Computed values

Within DFT (PBEsol), the (110) face of RhIrMnHf in F-43m (6.6 Å film) is found to have a vacuum work function of 4.56 eV. Within DFT (PBEsol), the (101) face of La4Ba2Sb3O2 in I4/mmm (9.7 Å film) is found to have a vacuum work function of 2.34 eV. The (110) face of Zr6C5 in C2/m (9.5 Å film) was studied in r2SCAN meta-GGA, where its vacuum work function equals 2.54 eV. The (110) face of TcRb2Cl2I4 in C2/m (18.3 Å film) was studied in r²SCAN-L, where its vacuum work function equals 5.27 eV. Within HSE06 hybrid DFT, the (100) face of MnCr2V in I4/mmm (8.0 Å film) is found to have a vacuum work function of 4.92 eV. Within vdW-DF3-opt2, the (10-10) face of Ru3Nb2Ti in P-3m1 (11.4 Å film) is found to have a vacuum work function of 4.20 eV. The (110) surface of FePtCu2 in P4mm (5.7 Å film) was studied in HSE06 hybrid DFT, where its vacuum work function equals 4.77 eV. Within HSE06 hybrid DFT, the (100) face of Nb5Ta6 in C2/m (17.6 Å film) is found to have a vacuum work function of 3.46 eV. The (101) surface of NbCrN in P4/nmm (8.3 Å film) was studied in r²SCAN+rVV10, where its vacuum work function equals 4.34 eV. Within HSE06 hybrid DFT, the (10-10) face of Ga3RhSc3Si2 in P-62m (5.7 Å film) is found to have a vacuum work function of 3.69 eV. The (10-10) face of Bi2NiAu in P-3m1 (3.8 Å film) was studied in vdW-DF3-opt1 (remark: doubtful), where its vacuum work function equals 4.36 eV. Within HSE06 hybrid DFT, the (10-10) face of Ti6GeSi2 in P-62m (5.9 Å film) is found to have a vacuum work function of 4.00 eV. The (10-10) surface of CaY2Cu6 in P6/mmm (12.5 Å film) was studied in SG4, where its vacuum work function equals 3.61 eV. Within HSEsol+SOC, the (010) face of Bi2Rh in P2_1/c (10.2 Å film) (remark: doubtful: this k-mesh is coarse for a metal) is found to have a vacuum work function of 4.33 eV. Within HSEsol, the (001) face of Rh6IrFe2 in C2/m (12.9 Å film) (remark: doubtful) is found to have a vacuum work function of 4.98 eV. Within HSE03, the (11-20) face of AlSr in R-3m (11.2 Å film) is found to have a vacuum work function of 3.13 eV.